Calculated properties

| Compound | Symmetry | Case | Functional | Remark | Result |
|---|---|---|---|---|---|
| Ag monomer on Au(100) | - | - | r²SCAN+rVV10 | this method missed its lab check on metal adatoms | adatom adsorption energy E_ads (gas-phase atom as zero, negative if bound) -2.921 eV |
| gaseous PtBr2(CO)2 | - | name: dibromodicarbonylplatinum | binary-encounter-Bethe (BEB) theory on G0W0 levels//ωB97X-D3(BJ) | not checked against measurements | 10 eV total electron ionisation (EI) cross-section 0.111 Å²; 12 eV total electron ionisation (EI) cross-section 1.48 Å²; 15 eV total electron ionisation (EI) cross-section 4.35 Å²; 20 eV total electron ionisation (EI) cross-section 8.57 Å²; 30 eV total electron ionisation (EI) cross-section 14.7 Å²; 50 eV total electron ionisation (EI) cross-section 19.4 Å² |
| 2H-MoSe2 (P63/mmc) substitutionally doped with titanium to 6.7×10²⁰ cm⁻³ (4.17% of the molybdenum sites) | - | periodically doped bulk layered solid, neutral dopants, cell held at the pristine r2SCAN+rVV10 size and shape, no spin-orbit interaction | TASK on r²SCAN+rVV10 geometries | not checked against measurements; its carriers are neither clearly free nor bound | shift of the conduction band minimum on doping, referenced to the host atomic cores 0.048 eV; remaining spectral weight at the bottom of the conduction band 96 %; fraction of the conduction band edge state on titanium 0.4 % |
| SiOₓ glass (x = 1.75, simulated as Si40O70) | - | reaction Si-Si + NH3 → Si-NH2 + H-Si of one molecule with one Si-Si bond, typical-bond average, N = 3 | r²SCAN+rVV10 | this method missed its lab check on reaction energies; the glass is a bond-switching model; many such bonds gave no path | Δ_rE relative to the infinitely separated molecule and glass, negative if exoergic 0.19 eV |
| Mo diffusion along the Σ9 (114)[1-10] symmetric tilt grain boundary in bcc W | - | - | DFT-PBEsol | the same calculation in r2SCAN missed its lab check | activation energy Q for diffusion parallel to [1-10], incl. any defect formation 2.67 eV; activation energy Q for diffusion parallel to [22-1], incl. any defect formation 3.29 eV; change in diffusion activation energy from bulk to boundary (direction of lowest activation energy) -2.43 eV; lowest grain-boundary diffusion activation energy relative to bulk, including the segregation energy -2.58 eV |
| RhSi | Pnma, No. 62 | Cr on the Si site | RPBE on r²SCAN geometries | not checked against measurements | Cr impurity formation energy, referenced to bulk Cr and bulk Si 2.76 eV |
| AlN | - | Hf-Ga pair (Hf_Al–Ga_Al), charge 0, spin 1/2, about C1 symmetry, nucleus: Hf with 5 N at 2.02 to 2.94 Å, part of the defect and with the most spin | DFT-HSE06 | - | net spin within the atom's Voronoi cell 0.324 electrons; net s-electron spin within the atom's projector augmented-wave sphere 0.004 electrons; local p-channel spin population (PAW-sphere projection) 0.015 electrons; d-orbital spin population in the atom's PAW sphere 0.185 electrons |
| rutile GeO2 | P42/mnm, No. 136 | Mo on the Ge site, charge +1, spin 1/2, about D2h symmetry, nucleus: O with 3 Ge at 1.85 to 1.92 Å, 4.5 Å from the atom with the most spin, mean of 4 alike | PBEsol on HSE06 geometries | - | ¹⁷O A_iso -1.35 MHz; A_dip(¹⁷O) (A∥ = A_iso + 2A_dip) -0.51 MHz; ¹⁷O NQCC 7.69 MHz; net spin within the atom's Voronoi cell 0.003 electrons |
| cubic BAs | F-43m, No. 216 | H-Si pair (H_i–Si_As), charge 0, Cs symmetry, local vibrational mode: the 8th highest of 9, in a phonon gap | DFT-r2SCAN | - | fractional contribution of the defect's silicon atom to the kinetic energy of the mode 0.49; mode KE fraction on one nearby As 0.06; squared amplitude of the normalized mass-weighted eigenvector on a B atom 2.00 Å from the defect Si 0.06; squared amplitude of the normalized mass-weighted eigenvector on a B atom 1.98 Å from the defect Si 0.03; angle between ⟨100⟩ and the displacement of the defect Si atom 21 ° |
| amorphous 4:2:3 indium-gallium-zinc oxide | - | Ga atom (neighbours O at 1.91, 1.93, 1.98, 2.00 and 2.13 Å; H at 1.73 Å; nearest metal Ga at 2.72 Å; 1.73 Å from the defect) at an O vacancy with one H 2.8 Å away (charge -1; as H on metal; the missing O was bonded to 3 In; the metals nearest to the vacant site are In at 1.9 Å, In at 2.0 Å, In at 2.5 Å, In at 3.1 Å and In at 3.2 Å) | LAK on r²SCAN geometries | such values missed their lab check; a learned potential made the glass; metals trap two of the electrons, and in HSE06 such forms are almost never as stable as charge +1 | ⁷¹Ga NMR quadrupolar coupling parameter C_Q -15.4 MHz; EFG asymmetry parameter η 0.34 |
| orthorhombic (Pca2_1) Hf0.5Zr0.5O2(001) ferroelectric capacitor with O-terminated RuO2(100) electrodes at zero bias | - | 8 cation planes thick, ordered alloy, rutile RuO2 strained to fit the film, abrupt single-domain model, polarization counted from cubic fluorite, with 1 O added for each outermost cation at its top interface, polarized away from the top interface | HSE06 band edges on the r²SCAN+rVV10 line-up | this method missed its lab check; sensitive to spin | electron Schottky barrier height with polarization pointing away from the interface 4.36 eV; n-type Schottky barrier with polarisation pointing towards the interface 2.51 eV; hole barrier Φ_h at the interface with negative bound polarization charge 1.41 eV; hole injection barrier at the electrode to which the polarization points 3.26 eV |
| InAlP2 (P-4m2) with Be on 12.5% of the In sites (1.4×10²¹ cm⁻³) | - | ordered alloy, periodic array of neutral dopants, at the undoped r2SCAN lattice, no spin-orbit coupling | LAK on r²SCAN geometries | not checked against measurements | Ω_cell × rms hole–dopant matrix element M_kk′ for k and k′ 0.78 Å⁻¹ apart at 0.21 eV from the band edge 3 eV Å³ |
| O diffusion along the coincidence interface of Ru(0001) with Si-terminated 3C-SiC(111) | - | matched at 4:3 surface cells, rotated by 30°, SiC strained by 1.4% and 1.4% | DFT-r2SCAN | this method missed its lab check; an idealized interface | activation energy Q for diffusion parallel to [2-1-10], incl. any defect formation 1.76 eV; activation energy Q for diffusion parallel to [01-10], incl. any defect formation 1.76 eV; change in diffusion activation energy from bulk to boundary (direction of lowest activation energy) 0.62 eV; lowest grain-boundary diffusion activation energy relative to bulk, including the segregation energy -2.16 eV |
| gas-phase ligand-exchange reaction TiHI3 + SiH4 → TiH2I2 + SiH3I | - | - | r²SCAN-D4//ωB97X-D3(BJ) | not checked against measurements | reaction enthalpy ΔH_r (298 K) 125.3 kJ/mol |
| wurtzite ZnO | P63mc | K on Zn's site, charge -1, no free-carrier scattering, 1e20 defects/cm³, averaged over directions | HSE06 (partly with r²SCAN force constants) + T-matrix and Boltzmann transport | the same calculation in r2SCAN missed its lab check on dopants that give free carriers | lattice thermal conductivity κ_L at room temperature in the mass-only approximation for defect scattering 51.8 W m-1 K-1 |
| HfSiO4 | I41/amd | N on O's site next to N on O's site, charge -1, spin 1/2, about C1 symmetry | DFT-HSE06 | this charge is never the stable one | total spin population on the Hf atoms -0.01 electrons; total spin population on the N atoms 0.91 electrons; total spin population on the O atoms 0.08 electrons; total spin population on the Si atoms 0.01 electrons |
| threefold-coordinated Ge with a dangling bond, bonded to two Ge and one Si, near the interface of SiO2 on strain-relaxed Si0.25Ge0.75(001) | - | 0.5 Å into the Si0.25Ge0.75 from interface 2, total charge 0, reaction: Ge• + HCl → Ge-Cl + H | DFT-r2SCAN | one path at one site in one model; not checked against measurements | asymptotic reaction energy (separated reactants to separated products) 1.15 eV |
| aqueous-phase complexation reaction RuO(OH)4 + C4H6O6 ⇌ RuO2(C4H4O6)(H2O) + 2 H2O | - | ligand, in any protonation state: L-tartrate | PBE0-D3(BJ)/SMD//B3LYP-D4 with no outer waters | not checked against measurements, and ωB97M-V/SMD's mean absolute error on binding constants is 9.3 log units | common logarithm of the reaction equilibrium constant at 25 °C 1.8 |
| clean Ni(111) single-crystal surface | - | ordered monolayer of the alcohol C8H18O (R-OH → RO* + ½ H2, R = octyl), areal density 4.81 nm⁻², 1-molecule supercell | rev-vdW-DF2 | not checked against measurements | SAM formation energy per molecule vs the unfunctionalized surface and gas-phase precursor (negative if exothermic) -1.17 eV; monolayer formation energy per unit area from the uncoated surface and the gas (negative if favourable) -5.6 eV/nm²; Φ_bare 5.36 eV |
| singly coordinated O bonded to one Si near the a-SiO2/monolayer MoS2 interface | - | 2.4 Å into the amorphous SiO2 from interface 2, total charge 0, reaction: O-H → bare O + H on a nearby anion | r²SCAN+rVV10 + harmonic transition-state theory | one path at one site in one model; only H's modes are counted; no tunnelling; not checked against measurements | forward H/D kinetic isotope effect at 125 °C 3.0; forward H/D kinetic isotope effect at 400 °C 2.2; k_H/k_D for the reverse reaction at 125 °C 3.0; k_H/k_D for the reverse reaction at 400 °C 2.1 |
| pre-reactive complex for the protonolysis reaction AlH(CH3)F + HF → AlHF2 + CH4 in the gas phase | - | multiplicity = 1 | r²SCAN-D4//ωB97X-D3(BJ) | not checked against measurements | relative enthalpy at 298 K (vs. separated reactants) -54.5 kJ/mol |
| Ru | P63/mmc | free-standing 1.17 nm thick (10-10) film, 10 atomic layers, both faces Ru-terminated and cut 0.78 Å above the next layer, with 8.7 Cl atoms/nm² adsorbed in an ordered layer on the top face | DFT-r2SCAN | not checked against measurements; magnetic here, unlike the bulk, perhaps spuriously; the adsorbed atoms are so close that they probably repel and overlap | [E(slab + n Cl) − E(slab) − (n/2) E(Cl2)]/n without ZPE -1.72 eV |
| wurtzite AlN with Mg on 8.33% of the cation sites and Hf on 8.33% of the cation sites | - | (0001) film at +3% biaxial strain, one quasi-random Al40Mg4Hf4N48 cell, lowest unconstrained path found for polarization reversal in 48 formula units | DFT (LDA) | not checked against measurements | activation barrier for ferroelectric switching 63.0 meV per formula unit |
| COOH on the hfac-covered Rh(111) surface (1.3 hfac nm⁻²) | - | 1.57 nm² cell, hfac: hexafluoroacetylacetonate | rev-vdW-DF2 | - | q_ads (Bader) -0.15 e; change in work function due to adsorption 0.02 eV; top harmonic vibrational frequency of the adsorbed species 3087 cm-1 |